Computed values

cubic elpasolite Cs2KInCl6 by HSE -> theoretical bandgap 5.2 eV